Calculated properties

ZnHfN2 (I-42d), +2.4% biaxial strain in the (001) plane, other dimensions held by r2SCAN+D3(BJ) => strain energy per atom 14.65 meV/atom, mean in-plane stress (negative in compression) 6.990 GPa
α-BeO, -1.5% uniaxial strain along [0001] by Tersoff (force field) => strain energy per atom 2.569 meV/atom, σ (uniaxial, tension positive) -7.432 GPa
Cl2FRb (P4/mmm), +1% uniaxial strain along [100], other dimensions held by DFT (PBEsol) => strain energy per atom 0.234 meV/atom, σ (uniaxial, tension positive) 0.279 GPa
Al2GaInP4 (Amm2), +1% biaxial strain in the (001) plane by GFN1-xTB (tight binding) => strain energy per atom 1.344 meV/atom, mean in-plane stress (negative in compression) 0.934 GPa
Ag3AuSeTe (R3), +1.6% biaxial strain in the (0001) plane by PET-MAD-S 1.6 (machine-learned potential) => strain energy per atom 2.577 meV/atom, mean in-plane stress (negative in compression) 1.062 GPa
Ga2InP3 (P3m1), +0.8% biaxial strain in the (0001) plane by GFN1-xTB (tight binding) => strain energy per atom 1.287 meV/atom, mean in-plane stress (negative in compression) 1.095 GPa
MnPbPd2 (Fm-3m), +2.4% biaxial strain in the (001) plane by HSE06 hybrid DFT (remark: doubtful) => strain energy per atom 4.816 meV/atom
zincblende GaN (F-43m), +1.5% shear strain between [110] and [001] by r2SCAN meta-GGA => strain energy per atom 1.289 meV/atom, shearing stress 2.422 GPa
Hg2MgSe4Zn (R3m), +1.6% uniaxial strain along [0001] by SevenNet-0 (machine-learned potential) => strain energy per atom 1.246 meV/atom, σ (uniaxial, tension positive) 0.900 GPa
CaFe2Al3 (P4/mmm), +1.12% shear strain between [110] and [001] by MACE-MPA-0 (machine-learned potential) => strain energy per atom 0.446 meV/atom, shearing stress 0.815 GPa
KTlSeS (Ima2), +0.75% uniaxial strain along [010] by r2SCAN meta-GGA => strain energy per atom 0.171 meV/atom, σ (uniaxial, tension positive) 0.258 GPa
Mg3Te2S (Cc), +1.5% biaxial strain in the (001) plane, other dimensions held by PET-MAD-S 1.6 (machine-learned potential) => strain energy per atom 4.004 meV/atom, mean in-plane stress (negative in compression) 1.410 GPa
Cu2O (Pn-3m), +3% uniaxial strain along [110] by DFT (PBEsol) => strain energy per atom 0.522 meV/atom, σ (uniaxial, tension positive) 0.477 GPa
cinnabar-type CdTe (P3121), +0.5% uniaxial strain along [1-100] by r2SCAN meta-GGA => strain energy per atom 0.106 meV/atom, σ (uniaxial, tension positive) 0.225 GPa
GeMgS4Zn (I-4), -2.4% uniaxial strain along [110] by DFT (PBEsol) => strain energy per atom 2.480 meV/atom, σ (uniaxial, tension positive) -1.580 GPa
lime (CaO), -2% biaxial strain in the (111) plane by MS0 => strain energy per atom 9.596 meV/atom, mean in-plane stress (negative in compression) -5.409 GPa